We ran transition-state theory on rev-vdW-DF2//r²SCAN+rVV10 on the etch step (*O)SiF3 + Cl(g) → *O• + SiClF3(g) (Cl• breaking the last Si-O back bond, from the Si side; once the site has reacted with 1 HF) on F-covered α-quartz SiO2(0001) at 9.7 F nm⁻² (1.44 nm² surface cell) (remark: r2SCAN+rVV10 missed its lab check on barriers; semilocal DFT tends to lower or remove radicals' barriers; the products lie above the transition state) and found that its log10 k_ads→TS (s⁻¹) at 25 °C, adsorbed state as reactant is -6.6 and its log10 k_ads→TS (s⁻¹) at 250 °C, adsorbed state as reactant is 1.4.

When C on Al's site next to Ga on Al's site in alpha-Al2O3 (R-3c) (in its lowest form at each charge) is calculated with DD-r²SCAN (remark: not checked against measurements), the lowest of the three principal elastic dipole components, charge +1, Fermi level pinned to the VBM (positive = lattice dilation) is 0.9 eV, the intermediate principal value of the force dipole tensor (elastic dipole, positive for dilation of the crystal) in the +1 charge state, EF at the valence band top is 1.6 eV and the most positive principal value of the elastic dipole tensor for charge state +1, Fermi level pinned at the VBM (positive for an expansive defect) is 20.0 eV.

We ran r²SCAN+rVV10 on CH4 adsorbed on Br-terminated Si(100)-(2×1) with one Br per dimer atom (intact molecule, surface coverage 0.85 nm^-2) (remark: not checked against measurements) and found that its adsorption energy E_ads (negative = exothermic) is -0.13 eV.

We ran HSE06 on r²SCAN geometries on Mg-substituted AlAs (F-43m, 3.12% Mg occupancy on the Al site, 6.8×10²⁰ cm⁻³) (neutral dopants in a periodic supercell, undoped r2SCAN lattice parameters, without SOC) (remark: not checked against measurements) and found that its M_rms·V_cell for dopant scattering of holes (q = 0.55 Å⁻¹, states 0.17 eV from Ev) is 61 eV Å³.